DFT results

Within r2SCAN+rVV10, AgCoF6 (silver cobalt fluoride) [P-1] is found to have a density of 4.66 g/cm³, an energy above competing phases of -3 meV/atom and a cohesive energy of 3.37 eV/atom.
Tl2O [R-3m] was studied in r2SCAN+rVV10, where its shear modulus equals 14 GPa and its Young's modulus equals 37 GPa.
Within r²SCAN, VCr2B2 (vanadium chromium boride) [Cmmm] is found to have a density of 6.45 g/cm³, an energy above competing phases of 32 meV/atom, a cohesive energy of 5.31 eV/atom and a states at Fermi level of 0.62 per eV per atom.
MgCo7 [Fm-3m] was studied in r²SCAN, where its formation energy equals 0.13 eV/atom.
Au7P10I [P-31m] was studied in GGA-PBE, where its density equals 7.86 g/cm³, its energy above competing phases equals -32 meV/atom and its cohesive energy equals 3.36 eV/atom.
Within GGA-PBE, double perovskite La2ZnPtO6 is found to have a density of 8.10 g/cm³, an energy above competing phases of 1 meV/atom and a cohesive energy of 5.58 eV/atom.
Within HSE, K2AuSb [Cmcm] is found to have a volume of 34.6 Å³/atom.
Zn(OH)2 (zinc(II) hydroxide) [Pna21] was studied in r2SCAN+rVV10, where its net magnetic moment equals 0.00 μB/atom.
LaAl intermetallic [Cmcm] was studied in GGA-PBE, where its formation energy equals -0.35 eV/atom.
Within GGA-PBE, BiVO4 (bismuth orthovanadate) [Pmn21] is found to have a formation energy of -1.91 eV/atom.
Cu3TaTe4 (copper tantalum telluride) [P-43m] was studied in r2SCAN+rVV10, where its volume equals 25.7 Å³/atom.
LiCo2CrO4 (lithium cobalt chromium oxide) [C2/m] was studied in r2SCAN+U, where its net magnetic moment equals 1.12 μB/atom.
Within r²SCAN, Na3PO4 (tribasic sodium phosphate) [I-42m] is found to have a net magnetic moment of 0.00 μB/atom.
tetragonal yttrium oxide chloride was studied in r²SCAN, where its calculated least direct gap equals 5.62 eV.
Within r2SCAN+U, Sr2NiTaO6 [I4/m] (remark: the magnetic order is undecided) is found to have a net magnetic moment of 0.10 μB/atom.
Within r2SCAN+U, Cs2K2Ni3F10 (cesium potassium nickel fluoride) [I4/mmm] is found to have a formation energy of -2.65 eV/atom.
KMnO4 (potassium manganate(VII)) [I41/a] was studied in r2SCAN+rVV10, where its shear modulus equals 9 GPa and its Young's modulus equals 24 GPa.
Na4P2S6 (sodium hexathiohypodiphosphate) [C2/m] was studied in r2SCAN+rVV10, where its volume equals 22.1 Å³/atom.
SnSi3S8 [P1] was studied in r²SCAN, where its electronic permittivity by r2SCAN equals 5.17.
YRu2Ge2 [I4/mmm] was studied in r²SCAN, where its net magnetic moment equals 0.00 μB/atom.
K3NiO2 (potassium nickel oxide) [P42/mnm] was studied in r²SCAN, where its calculated band gap equals 0.84 eV.
Within r2SCAN+U, BaPaUO6 (barium protactinium uranium oxide) [P4/nmm] is found to have a bulk modulus of 149 GPa, a shear modulus of 52 GPa and a Young's modulus of 139 GPa.
GdHO (gadolinium hydride oxide) [R-3m] was studied in r²SCAN, where its largest atomic moment equals 6.85 μB, its magnetisation equals 0.00 T and its lead of parallel spins over the best other order equals -5 meV per magnetic atom.
NiHfO3 (nickel hafnium oxide) [R-3] was studied in r2SCAN+U, where its formation energy equals -2.72 eV/atom.